Calculated properties

| formula | space group | method | result |
|---|---|---|---|
| C<sub>8</sub>H<sub>2</sub>Cl<sub>5</sub>N | No. 11 | r²SCAN+rVV10 | per-atom electron population of the occupied Cl(3p) states 5.0; occupied Cl 3p band centre relative to the VBM -2.99 eV |
| SnSb<sub>3</sub>As | No. 9 | r²SCAN+rVV10 | per-atom electron population of the occupied Sn(5s) states 1.5; occupied Sn 5s band centre relative to the VBM -7.37 eV; per-atom electron population of the occupied Sn(5p) states 2.4; occupied Sn 5p band centre relative to the VBM -3.49 eV; per-atom electron population of the occupied Sb(5s) states 1.8; occupied Sb 5s band centre relative to the VBM -8.81 eV |
| Y<sub>3</sub>Mg<sub>3</sub>Ir<sub>2</sub>Ag | No. 189 | r²SCAN | per-atom electron population of the occupied Y(4d) states 2.2; Y 4d-band center vs. E<sub>F</sub> (occupied states) -2.34 eV; per-atom electron population of the occupied Ir(5d) states 8.4; Ir 5d-band center vs. E<sub>F</sub> (occupied states) -2.42 eV; per-atom electron population of the occupied Ag(4d) states 9.8; Ag 4d-band center vs. E<sub>F</sub> (occupied states) -5.74 eV |
| Mg4AgZn | I422 | r²SCAN | per-atom electron population of the occupied Ag(4d) states 9.9; Ag 4d-band center vs. E<sub>F</sub> (occupied states) -5.73 eV; per-atom electron population of the occupied Zn(3d) states 10; Zn 3d-band center vs. E<sub>F</sub> (occupied states) -7.74 eV |
| CICl<sub>2</sub>F<sub>3</sub> | No. 64 | r²SCAN+rVV10 | per-atom electron population of the occupied C(2p) states 1.3; occupied C 2p band centre relative to the VBM -9.11 eV; per-atom electron population of the occupied I(5p) states 3.9; occupied I 5p band centre relative to the VBM -3.29 eV; per-atom electron population of the occupied Cl(3p) states 5.4; occupied Cl 3p band centre relative to the VBM -1.91 eV |
| LiBeN<sub>2</sub>H<sub>5</sub>F<sub>4</sub> | No. 33 | r²SCAN | per-atom electron population of the occupied N(2p) states 3.8; occupied N 2p band centre relative to the VBM -5.70 eV; per-atom electron population of the occupied H(1s) states 0.4; occupied H 1s band centre relative to the VBM -6.70 eV; per-atom electron population of the occupied F(2p) states 5.7; occupied F 2p band centre relative to the VBM -3.08 eV |
| FrBi<sub>2</sub>Cl<sub>7</sub> | No. 65 | r²SCAN+rVV10 | per-atom electron population of the occupied Bi(6s) states 2.0; occupied Bi 6s band centre relative to the VBM -9.26 eV; per-atom electron population of the occupied Bi(6p) states 1.8; per-atom electron population of the occupied Cl(3p) states 5.5; occupied Cl 3p band centre relative to the VBM -1.89 eV |
| Ba<sub>4</sub>ZnTiTa<sub>2</sub>O<sub>12</sub> | No. 141 | r²SCAN | per-atom electron population of the occupied Ta(5d) states 2.4; occupied Ta 5d band centre relative to the VBM -3.66 eV; per-atom electron population of the occupied O(2p) states 5.1; occupied O 2p band centre relative to the VBM -2.30 eV |
| Pt<sub>5</sub>GaSb | No. 123 | r²SCAN | per-atom electron population of the occupied Pt(5d) states 9.0; Pt 5d-band center vs. E<sub>F</sub> (occupied states) -3.51 eV; per-atom electron population of the occupied Ga(4s) states 1.2; Ga 4s-band center vs. E<sub>F</sub> (occupied states) -7.46 eV; per-atom electron population of the occupied Ga(4p) states 2.1; Ga 4p-band center vs. E<sub>F</sub> (occupied states) -5.10 eV |
| LaYPd<sub>6</sub> | No. 123 | r²SCAN | per-atom electron population of the occupied Pd(4d) states 9.3; Pd 4d-band center vs. E<sub>F</sub> (occupied states) -2.63 eV |
| Sr<sub>2</sub>MgPt | No. 63 | r²SCAN | per-atom electron population of the occupied Pt(5d) states 9.6; Pt 5d-band center vs. E<sub>F</sub> (occupied states) -3.04 eV |
| TiFeRhPt | I-4m2 | r²SCAN | per-atom electron population of the occupied Pt(5d) states 8.9; Pt 5d-band center vs. E<sub>F</sub> (occupied states) -4.01 eV |